First-principles data

1. Na3PuO4 [Fmmm], +2.4% biaxial strain in the (001) plane: DFT-PBEsol net moment 0.38 μB/atom
2. FeNbGe2 [Pmmn], spins parallel: DFT-PBEsol net moment 0.65 μB/atom
3. Mn3Sr2Sb2O2 [I4/mmm], spins alternating (100) planes: DFT (r2SCAN) net moment 0.00 μB/atom
4. FeMnGe2 [P4/mmm], P4/mmm order with 33% unlike pairs: DFT-PBEsol net moment 0.17 μB/atom
5. beta-oxygen (O), -2% biaxial strain in the (0001) plane: HSEsol net moment 1.00 μB/atom
6. W2MoVTe8 [P3m1], +1.5% biaxial strain in the (0001) plane: hybrid DFT (HSE06) net moment 0.08 μB/atom
7. H6VO3F3 [R3m], at 6 GPa: hybrid DFT (HSE06) net moment 0.15 μB/atom
8. TaIrCo4 [F-43m], +1.5% biaxial strain in the (001) plane, other dimensions held: DFT-PBEsol net moment 0.91 μB/atom
9. Cu2Ag2Co3 [C2/m]: DFT (LDA) net moment 0.65 μB/atom
10. SrMnSn [P4/nmm], at 1.5 GPa: hybrid DFT (HSE06) net moment 0.00 μB/atom
11. Mn2IrRh2PtAl2 [P-4m2], P-4m2 order with 33% unlike pairs: HSEsol net moment 1.18 μB/atom
12. Mn8P2Sb5As [Cm]: DFT-PBEsol net moment 0.93 μB/atom
13. GaVAg2O4 [C2/m]: hybrid DFT (HSE06) net moment 0.00 μB/atom
14. AgPt2Fe [P4/mmm]: r2SCAN+rVV10 net moment 1.01 μB/atom
15. Ru5Al2 [R-3m]: mBEEF net moment 0.29 μB/atom
16. IrMn2O4 [Cmmm]: v2-sregTM net moment 1.29 μB/atom